Crystal & Space group & Theory & Remark & net magnetic moment μ [μB per atom] \\
\hline
LiFeSi$_{2}$O$_{6}$ pyroxene & C2/c, No. 15 & r²SCAN+rVV10 & not the ground state & 0.5 \\
Co1 F6 Sn1 & R$\bar{3}$, No. 148 & HSE12 & - & 0.4 \\